DFT results

Calculations on Zr5S4 in I4/m, No. 87 (+0.75% biaxial strain parallel to (001)) with PBEsol yield a N(E) within ~0.2 eV of E_F of 0.735 states/eV per atom, an energy difference ΔE with respect to the unstrained lattice of 1.141 meV atom⁻¹ and an average in-plane stress (σ_xx + σ_yy)/2 (tensile > 0) of 1.170 GPa.